Calculated properties

TASK on r²SCAN geometries gives ZnO (P63mc) with F on 2.78% of the O sites (1.2×10²¹ cm⁻³) (periodic array of neutral dopants, at the undoped r2SCAN lattice, no spin-orbit coupling) (remark: not checked against measurements) a band velocity renormalization v/v_undoped at the Fermi surface (corrected for Brillouin-zone folding) of 0.99, a Fermi-surface spectral weight of the unfolded band of 99 %, a contribution of fluorine orbitals to the band on the Fermi surface (FS) of 0.8 % and a wavefunction weight of the undoped band on the replaced atom at k_F of 1.5 %.
DFT (r2SCAN) gives zinc-blende SiC (3C, F-43m) with 3.7% As substitution on the Si sublattice (1.8×10²¹ dopants/cm³) (without spin-orbit coupling, periodic arrangement of neutral dopant atoms, undoped bulk r2SCAN cell dimensions) (remark: not checked against measurements) a band velocity renormalization v/v_undoped at the Fermi surface (corrected for Brillouin-zone folding) of 0.99, a Fermi-surface spectral weight of the unfolded band of 99 %, a contribution of arsenic orbitals to the band on the Fermi surface (FS) of 4.9 % and a wavefunction weight of the undoped band on the replaced atom at k_F of 2.6 %.